First-principles data

With rev-vdW-DF2, we obtain for an adlayer of RhCp on Rh(211) (in-plane cell area 1.78 nm²) (remark: not checked against measurements) an E_form per adsorbate (mean, 4.5 nm⁻², reference states Rh(s), CH4(g), H2(g)) of 4.81 eV.
With RPBE//rev-vdW-DF2, we obtain for layer of Cl adatoms on the Al-terminated (100) surface of RuAl (in-plane cell area 1.07 nm²) (remark: not checked against measurements; a forced packing, past saturation) an average formation energy per adsorbate at a coverage of 14.9 nm⁻², relative to gas-phase Cl2 of -0.64 eV.
With optB88-vdW//rev-vdW-DF2, we obtain for an adlayer of SiH3 on the Si termination of C54-structured TiSi2(111) (in-plane cell area 1.36 nm²) (remark: not checked against measurements; the surface itself rearranges; lies above a mixture of thinner and denser layers in rev-vdW-DF2) an E_f per adsorbate at 7.3 nm⁻² (average, referenced to SiH4(g) and H2(g)) of -0.24 eV.
Calculations on SiH overlayer on CoSi2(110) with both Co and Si exposed (in-plane cell area 1.21 nm²) with rev-vdW-DF2 (remark: not checked against measurements; at best metastable in rev-vdW-DF2) yield an E_f per adsorbate at 12.4 nm⁻² (average, referenced to SiH4(g) and H2(g)) of -0.53 eV, an E_f per adsorbate at 13.2 nm⁻² (average, referenced to SiH4(g) and H2(g)) of -0.42 eV and an E_f per adsorbate at 14.0 nm⁻² (average, referenced to SiH4(g) and H2(g)) of -0.35 eV.
Calculations on a layer of O adatoms on the Si-terminated (10-11) surface of hexagonal MoSi2 (in-plane cell area 1.07 nm²) with rev-vdW-DF2 (remark: not checked against measurements; the surface itself rearranges) yield an average formation energy per adsorbate at a coverage of 11.2 nm⁻², relative to gas-phase O2 of -3.68 eV, an average formation energy per adsorbate at a coverage of 13.1 nm⁻², relative to gas-phase O2 of -3.67 eV, an average formation energy per adsorbate at a coverage of 15.0 nm⁻², relative to gas-phase O2 of -3.62 eV and an average formation energy per adsorbate at a coverage of 21.6 nm⁻², relative to gas-phase O2 of -3.55 eV.
With r2SCAN+rVV10//rev-vdW-DF2, we obtain for atomic C adlayer on W(110) (in-plane cell area 1.14 nm²) (remark: the surface itself rearranges; lies above a mixture of thinner and denser layers in rev-vdW-DF2) an E_f per adsorbate at 8.8 nm⁻² (average, referenced to CH4(g) and H2(g)) of 1.06 eV and an E_f per adsorbate at 9.7 nm⁻² (average, referenced to CH4(g) and H2(g)) of 1.08 eV.
Calculations on Mo(111) slab with a SiH adsorbate layer (in-plane cell area 1.2 nm²) with rev-vdW-DF2 yield an E_f per adsorbate at 0.8 nm⁻² (average, referenced to SiH4(g) and H2(g)) of -2.01 eV, an E_f per adsorbate at 5.8 nm⁻² (average, referenced to SiH4(g) and H2(g)) of -2.34 eV, an E_f per adsorbate at 9.2 nm⁻² (average, referenced to SiH4(g) and H2(g)) of -1.87 eV, an E_f per adsorbate at 10.0 nm⁻² (average, referenced to SiH4(g) and H2(g)) of -1.81 eV, an E_f per adsorbate at 10.8 nm⁻² (average, referenced to SiH4(g) and H2(g)) of -1.70 eV and an E_f per adsorbate at 11.6 nm⁻² (average, referenced to SiH4(g) and H2(g)) of -1.57 eV.
Calculations on an adlayer of atomic Si on Ni/Si-terminated NiSi(010) (axes b < a < c) (1.16 nm² cell) with r2SCAN+rVV10//rev-vdW-DF2 (remark: not checked against measurements; lies above a mixture of thinner and denser layers in rev-vdW-DF2) yield an E_f per adsorbate at 10.4 nm⁻² (average, referenced to SiH4(g) and H2(g)) of -0.31 eV.
Calculations on silicon adlayer on Ti5Si3(0001) with mixed Si/Ti termination (in-plane cell area 1.44 nm²) with rev-vdW-DF2 (remark: not checked against measurements; the program warned about an electronic state) yield an E_f per adsorbate at 0.7 nm⁻² (average, referenced to SiH4(g) and H2(g)) of -0.47 eV, an E_f per adsorbate at 2.1 nm⁻² (average, referenced to SiH4(g) and H2(g)) of -0.43 eV, an E_f per adsorbate at 4.2 nm⁻² (average, referenced to SiH4(g) and H2(g)) of -0.39 eV, an E_f per adsorbate at 6.3 nm⁻² (average, referenced to SiH4(g) and H2(g)) of -0.39 eV and an E_f per adsorbate at 16.7 nm⁻² (average, referenced to SiH4(g) and H2(g)) of -0.39 eV.
Calculations on an adlayer of RuCp on Ru(10-11) (in-plane cell area 1.59 nm²) with rev-vdW-DF2 (remark: not checked against measurements; a forced packing, past saturation) yield an E_form per adsorbate (mean, 5.0 nm⁻², reference states Ru(s), CH4(g), H2(g)) of 5.41 eV.
Calculations on C adatom layer on TiN(100) terminated by both N and Ti atoms (in-plane cell area 1.07 nm²) with r2SCAN+rVV10//rev-vdW-DF2 (remark: not checked against measurements; the surface itself rearranges) yield an E_f per adsorbate at 5.6 nm⁻² (average, referenced to CH4(g) and H2(g)) of 3.47 eV, an E_f per adsorbate at 9.3 nm⁻² (average, referenced to CH4(g) and H2(g)) of 3.63 eV and an E_f per adsorbate at 11.2 nm⁻² (average, referenced to CH4(g) and H2(g)) of 3.72 eV.
With RPBE//rev-vdW-DF2, we obtain for the SiF adlayer on the Si-terminated Mo5Si3(110) surface (in-plane cell area 1.01 nm²) (remark: not checked against measurements; lies above a mixture of thinner and denser layers in rev-vdW-DF2) a mean formation energy per adsorbate at 6.0 per nm², referenced to HF(g), SiH4(g) and H2(g) of -1.05 eV.
With r2SCAN+rVV10//rev-vdW-DF2, we obtain for an adlayer of iPr-amd on Co(0001) (1.33 nm² cell, iPr-amd: N,N'-diisopropylacetamidinate) (remark: not checked against measurements; its magnetic state may differ from rev-vdW-DF2's) a mean formation energy per adsorbate at 1.5 per nm², referenced to CH4(g), NH3(g) and H2(g) of 6.14 eV and a mean formation energy per adsorbate at 2.3 per nm², referenced to CH4(g), NH3(g) and H2(g) of 6.89 eV.
Calculations on NH/θ-CuAl2(001), Al-terminated surface (in-plane cell area 1.46 nm²) with r2SCAN+rVV10//rev-vdW-DF2 (remark: not checked against measurements; the surface itself rearranges) yield an E_f per adsorbate at 10.9 nm⁻² (average, referenced to NH3(g) and H2(g)) of -1.22 eV, an E_f per adsorbate at 11.6 nm⁻² (average, referenced to NH3(g) and H2(g)) of -1.14 eV and an E_f per adsorbate at 13.0 nm⁻² (average, referenced to NH3(g) and H2(g)) of -0.95 eV.
With RPBE//rev-vdW-DF2, we obtain for an adlayer of acac on Al/Ni-terminated NiAl(110) (0.94 nm² cell, acac: acetylacetonate) (remark: not checked against measurements; the surface itself rearranges; at best metastable in rev-vdW-DF2; may be far too high, as forms that rebuild the surface were set aside) a mean formation energy per adsorbate at 5.3 per nm², referenced to CH4(g), H2O(g) and H2(g) of 7.79 eV.
With RPBE//rev-vdW-DF2, we obtain for atomic F adlayer on Ir(111) (in-plane cell area 1.03 nm²) an average formation energy per adsorbate at a coverage of 1.0 nm⁻², relative to gas-phase F2 of -2.20 eV, an average formation energy per adsorbate at a coverage of 3.9 nm⁻², relative to gas-phase F2 of -2.16 eV, an average formation energy per adsorbate at a coverage of 5.8 nm⁻², relative to gas-phase F2 of -2.13 eV, an average formation energy per adsorbate at a coverage of 7.8 nm⁻², relative to gas-phase F2 of -2.12 eV, an average formation energy per adsorbate at a coverage of 9.7 nm⁻², relative to gas-phase F2 of -2.09 eV and an average formation energy per adsorbate at a coverage of 11.6 nm⁻², relative to gas-phase F2 of -2.07 eV.